Computed values

Within r2SCAN, a (20-1) slab of Dy₃Cu₇Si₄ in C2/m is found to have a r²SCAN adsorption energy of F of -3.116 eV.